[RPBE//rev-vdW-DF2] CH3 on Ru(10-15) in the presence of preadsorbed EtCp (1.8 ligands/nm²), 1.69 nm² of surface per periodic cell (remark: the same calculation in rev-vdW-DF2 missed its lab check on clean surfaces; the clean surface's cell may differ in width): weakening of adsorption relative to the clean surface (positive if weaker) = 0.27 eV